DFT results

| crystal | system | theory | remark | result |
|---|---|---|---|---|
| a rearranged form of bare monoclinic ZrO2(001), after adsorbing 2.8 HF per nm² | 1.07 nm² cell | r2SCAN+rVV10 | a rebuilt layer, which a real surface needn't reach | mean net atomic charge (Bader) before modification, surface O that gains 1 added H neighbors -1.26 e; mean QTAIM (Bader) atomic charge of surface O in the modified surface, 1 added H attached -1.30 e; starting mean length of the surviving O–Zr back bonds at surface O to which 1 added H will be bonded 1.978 Å; mean O–Zr back-bond length after modification, intact back bonds of surface O bonded to 1 added H 2.192 Å |
| HBr/β-Si$_{3}$N$_{4}$(10-10) (1.5 molecules nm⁻² adsorbed on the clean surface) | 1.32 nm² slab cell | r2SCAN+rVV10 | a rebuilt layer, which a real surface needn't reach | mean net atomic charge (Bader) before modification, surface Si that gains 1 added Br neighbors 3.12 e; mean QTAIM (Bader) atomic charge of surface Si in the modified surface, 1 added Br attached 3.13 e; starting mean length of the surviving Si–N back bonds at surface Si to which 1 added Br will be bonded 1.644 Å; mean Si–N back-bond length after modification, intact back bonds of surface Si bonded to 1 added Br 1.720 Å |
| 4H-SiC(0001) with one H per top Si atom, after an uptake of 4.1 HCl nm⁻² | 0.98 nm² slab cell | r2SCAN+rVV10 | a rebuilt layer, which a real surface needn't reach; on the hexagonally stacked one of this polytype's two terraces | mean net atomic charge (Bader) before modification, surface C that gains 1 added H neighbors -2.89 e; mean QTAIM (Bader) atomic charge of surface C in the modified surface, 1 added H attached -2.20 e; starting mean length of the surviving C–Si back bonds at surface C to which 1 added H will be bonded 1.883 Å; mean C–Si back-bond length after modification, intact back bonds of surface C bonded to 1 added H 1.872 Å |
| anatase TiO$_{2}$(001), initially bare, in which S has replaced 5.5 O nm⁻² | 1.28 nm² slab cell | r2SCAN+rVV10 | the starting surface has a lower form | mean net atomic charge (Bader) before modification, surface Ti that gains 2 added S neighbors 2.29 e; mean QTAIM (Bader) atomic charge of surface Ti in the modified surface, 2 added S attached 2.09 e; starting mean length of the surviving Ti–O back bonds at surface Ti to which 2 added S will be bonded 1.932 Å; mean Ti–O back-bond length after modification, intact back bonds of surface Ti bonded to 2 added S 1.947 Å |
| clean GaAs(110) surface after uptake of 17.7 F atoms/nm² | 1.35 nm² slab cell | r2SCAN+rVV10 | a rebuilt layer, which a real surface needn't reach | mean Bader charge on the unmodified surface, lifted As bonded to 4 added F -0.63 e; mean Bader charge after the modification, lifted surface As bonded to 4 F of the added atoms 2.08 e |
| a rearranged form of bare C54-TiSi2(001), after adsorbing 15.3 O per nm² | 1.57 nm² cell | r2SCAN+rVV10 | a rebuilt layer, which a real surface needn't reach | mean net atomic charge (Bader) before modification, surface Ti that gains 1 added O neighbors 1.29 e; mean QTAIM (Bader) atomic charge of surface Ti in the modified surface, 1 added O attached 1.38 e; starting mean length of the surviving Ti–Si back bonds at surface Ti to which 1 added O will be bonded 2.700 Å; mean Ti–Si back-bond length after modification, intact back bonds of surface Ti bonded to 1 added O 2.797 Å |
| gold (111) surface, bare before adsorption, with 3.4 × 10¹⁴ O atoms/cm² adsorbed | 0.87 nm² slab cell | r2SCAN+rVV10 | a rebuilt layer, which a real surface needn't reach | mean net atomic charge (Bader) before modification, surface Au that gains 1 added O neighbors -0.03 e; mean QTAIM (Bader) atomic charge of surface Au in the modified surface, 1 added O attached 0.21 e; mean d(Au–Au) of intact back bonds, pre-modification, surface Au receiving 1 added O 2.907 Å; mean d(Au–Au) of intact back bonds, post-modification, surface Au with 1 added O 2.941 Å |
| initially bare amorphous Al2O3, after replacing 5.4 O per nm² by S | 1.11 nm² cell | r2SCAN+rVV10 | a rebuilt layer, which a real surface needn't reach; one patch of a glass that a learned potential made | mean net atomic charge (Bader) before modification, surface Al that gains 1 added S neighbors 2.58 e; mean QTAIM (Bader) atomic charge of surface Al in the modified surface, 1 added S attached 2.54 e; starting mean length of the surviving Al–O back bonds at surface Al to which 1 added S will be bonded 1.807 Å; mean Al–O back-bond length after modification, intact back bonds of surface Al bonded to 1 added S 1.831 Å |
| (111) surface of CoSi$_{2}$, terminated by a Si-Co-Si trilayer and initially bare, after adsorbing 8.2 S per square nanometre | 1.10 nm² slab cell | r2SCAN+rVV10 | a rebuilt layer, which a real surface needn't reach | mean net atomic charge (Bader) before modification, surface Si that gains 1 added S neighbors 0.41 e; mean QTAIM (Bader) atomic charge of surface Si in the modified surface, 1 added S attached 0.92 e; starting mean length of the surviving Si–Co back bonds at surface Si to which 1 added S will be bonded 2.264 Å; mean Si–Co back-bond length after modification, intact back bonds of surface Si bonded to 1 added S 2.319 Å |
| AlN(0001), with three F for every four top Al atoms, after replacing 4.0 N per nm² by 3 F each | 1.00 nm² cell | r2SCAN+rVV10 | a rebuilt layer, which a real surface needn't reach; the polar slab has an unscreened field | mean net atomic charge (Bader) before modification, surface Al that gains 1 added F neighbors 2.51 e; mean QTAIM (Bader) atomic charge of surface Al in the modified surface, 1 added F attached 2.54 e; pre-modification mean length of intact back-bonds to F and N at surface Al sites that receive 1 added F 1.887 Å; average length of intact back bonds to F and N after modification, for surface Al bonded to 1 added F 1.875 Å |
| niobium (110) surface, bare before adsorption, with 19.6 × 10¹⁴ O atoms/cm² adsorbed | 0.92 nm² slab cell | r2SCAN+rVV10 | a rebuilt layer, which a real surface needn't reach | mean net atomic charge (Bader) before modification, surface Nb that gains 1 added O neighbors 0.10 e; mean QTAIM (Bader) atomic charge of surface Nb in the modified surface, 1 added O attached 0.42 e; mean d(Nb–Nb) of intact back bonds, pre-modification, surface Nb receiving 1 added O 2.835 Å; mean d(Nb–Nb) of intact back bonds, post-modification, surface Nb with 1 added O 2.929 Å |
| initially clean α-MoO$_{3}$(010) surface after adsorption of 7.0 HCl molecules per nm² | 1.29 nm² slab cell | r2SCAN+rVV10 | a rebuilt layer, which a real surface needn't reach; the slab may be too thin | mean Bader charge on the unmodified surface, lifted Mo bonded to 1 added Cl 2.80 e; mean Bader charge after the modification, lifted surface Mo bonded to 1 Cl of the added atoms 2.67 e; d$_{avg}$ of uncleaved molybdenum–oxygen back bonds before the surface is modified (surface Mo subsequently raised and coordinated by 1 added Cl) 1.956 Å; ⟨d(Mo–O)⟩ after modification (unbroken back bonds, lifted surface Mo bound to 1 added Cl) 1.898 Å |
| initially bare amorphous InGaZnO4, after adsorbing 7.7 HBr per nm² | 1.16 nm² cell | r2SCAN+rVV10 | a rebuilt layer, which a real surface needn't reach; one patch of a glass that a learned potential made | mean net atomic charge (Bader) before modification, surface In that gains 1 added Br neighbors 1.92 e; mean QTAIM (Bader) atomic charge of surface In in the modified surface, 1 added Br attached 1.81 e; starting mean length of the surviving In–O back bonds at surface In to which 1 added Br will be bonded 2.097 Å; mean In–O back-bond length after modification, intact back bonds of surface In bonded to 1 added Br 2.078 Å |
| initially clean ZrN(100) with 2.4 nm⁻² N exchanged for O | 0.84 nm² slab cell | r2SCAN+rVV10 | - | mean net atomic charge (Bader) before modification, surface Zr that gains 1 added O neighbors 1.96 e; mean QTAIM (Bader) atomic charge of surface Zr in the modified surface, 1 added O attached 1.93 e; starting mean length of the surviving Zr–N back bonds at surface Zr to which 1 added O will be bonded 2.272 Å; mean Zr–N back-bond length after modification, intact back bonds of surface Zr bonded to 1 added O 2.252 Å |
| initially bare Cu(100), after adsorbing 7.9 F per nm² | 1.01 nm² cell | r2SCAN+rVV10 | - | mean net atomic charge (Bader) before modification, surface Cu that gains 1 added F neighbors -0.02 e; mean QTAIM (Bader) atomic charge of surface Cu in the modified surface, 1 added F attached 0.32 e; mean d(Cu–Cu) of intact back bonds, pre-modification, surface Cu receiving 1 added F 2.499 Å; mean d(Cu–Cu) of intact back bonds, post-modification, surface Cu with 1 added F 2.513 Å |
| clean GaN(10-10) surface after uptake of 8.1 F atoms/nm² | 0.99 nm² slab cell | r2SCAN+rVV10 | a rebuilt layer, which a real surface needn't reach | mean Bader charge on the unmodified surface, lifted Ga bonded to 2 added F 1.55 e; mean Bader charge after the modification, lifted surface Ga bonded to 2 F of the added atoms 1.94 e |
| Ge(111)-H surface (one H on each top Ge atom) at an adsorbed HF coverage of 1.6 per nm² | 1.25 nm² slab cell | r2SCAN+rVV10 | a rebuilt layer, which a real surface needn't reach | mean net atomic charge (Bader) before modification, surface Ge that gains 1 added F neighbors 0.00 e; mean QTAIM (Bader) atomic charge of surface Ge in the modified surface, 1 added F attached 0.59 e; mean d(Ge–Ge) of intact back bonds, pre-modification, surface Ge receiving 1 added F 2.438 Å; mean d(Ge–Ge) of intact back bonds, post-modification, surface Ge with 1 added F 2.466 Å |
| aluminum (100) surface, bare before adsorption, with 9.4 × 10¹⁴ Br atoms/cm² adsorbed | 1.27 nm² slab cell | r2SCAN+rVV10 | a rebuilt layer, which a real surface needn't reach | mean Bader charge on the unmodified surface, lifted Al bonded to 4 added Br 0.00 e; mean Bader charge after the modification, lifted surface Al bonded to 4 Br of the added atoms 2.37 e |
| initially bare InP(110), after adsorbing 4.1 N per nm² | 1.47 nm² cell | r2SCAN+rVV10 | a rebuilt layer, which a real surface needn't reach | mean net atomic charge (Bader) before modification, surface P that gains 2 added N neighbors -0.82 e; mean QTAIM (Bader) atomic charge of surface P in the modified surface, 2 added N attached 1.82 e |
| reconstructed hydroxylated tetragonal SrTiO$_{3}$(001), SrO-terminated, with OH bridging two Sr and lattice OH, after replacing 6.6 OH per nm² by Br | 1.21 nm² slab cell | r2SCAN+rVV10 | a rebuilt layer, which a real surface needn't reach | mean Bader charge on the unmodified surface, lifted Sr bonded to 4 added Br 1.63 e; mean Bader charge after the modification, lifted surface Sr bonded to 4 Br of the added atoms 1.59 e; d$_{avg}$ of uncleaved strontium–oxygen back bonds before the surface is modified (surface Sr subsequently raised and coordinated by 4 added Br) 2.569 Å; ⟨d(Sr–O)⟩ after modification (unbroken back bonds, lifted surface Sr bound to 4 added Br) 2.629 Å |
| initially clean rutile GeO$_{2}$(110) with 8.4 adsorbed HCl molecules per nm² | 1.07 nm² slab cell | r2SCAN+rVV10 | sensitive to the slab's thickness | mean net atomic charge (Bader) before modification, surface Ge that gains 1 added Cl neighbors 2.53 e; mean QTAIM (Bader) atomic charge of surface Ge in the modified surface, 1 added Cl attached 2.48 e; starting mean length of the surviving Ge–O back bonds at surface Ge to which 1 added Cl will be bonded 1.852 Å; mean Ge–O back-bond length after modification, intact back bonds of surface Ge bonded to 1 added Cl 1.910 Å |
| (100) surface of Si$_{0.5}$Ge$_{0.5}$, reconstructed p(2×2) with buckled dimers and initially bare, after adsorbing 8.2 H per square nanometre | 1.23 nm² slab cell | r2SCAN+rVV10 | a rebuilt layer, which a real surface needn't reach; one random arrangement of the alloy | mean net atomic charge (Bader) before modification, surface Si that gains 1 added H neighbors 0.08 e; mean QTAIM (Bader) atomic charge of surface Si in the modified surface, 1 added H attached 0.89 e; mean bond distance ⟨r⟩ before surface treatment for the surviving backbonds to Ge and Si of a surface Si atom to which the treatment attaches 1 H 2.387 Å; bond distance averaged over the intact back bonds from surface Si carrying 1 added H to its Ge and Si neighbors, after modification 2.404 Å |
| a-Ta$_{2}$O$_{5}$ with surface OH (rearranged structure) after OH → Br exchange at 0.8 sites/nm² | 1.27 nm² slab cell | r2SCAN+rVV10 | one patch of a glass that a learned potential made; the starting surface has a lower form | mean net atomic charge (Bader) before modification, surface Ta that gains 1 added Br neighbors 3.09 e; mean QTAIM (Bader) atomic charge of surface Ta in the modified surface, 1 added Br attached 3.00 e; starting mean length of the surviving Ta–O back bonds at surface Ta to which 1 added Br will be bonded 1.981 Å; mean Ta–O back-bond length after modification, intact back bonds of surface Ta bonded to 1 added Br 1.966 Å |